DFT results

| Formula | Space group | System | Theory | Remark | Result |
|---|---|---|---|---|---|
| Ta4N5 | I4/m, No. 87 | In substitutional on N, most stable of the symmetry-inequivalent sites | optB86b-vdW on r2SCAN geometries | not checked against measurements | solution energy of In relative to bulk In and N2 6.18 eV |
| an extra Sn atom in amorphous Si4O5N2 | - | charge +1, Fermi level at mid-gap, mean over cells' lowest sites | r2SCAN | not checked against measurements; a learned potential made the glass; charge or spin leaves the guest in some cells | insertion energy relative to bulk Sn 1.52 eV; solution energy referenced to the isolated Sn atom -1.61 eV |